Calculated properties

PBE gives Y3ScGaInN6 in Cm, monoclinic (remark: doubtful: it includes the strain energy of another functional's geometry) an energy of mixing from Y3Sc2InN6 and Y3Ga2InN6 in the Cm structure of -3.264 meV/atom.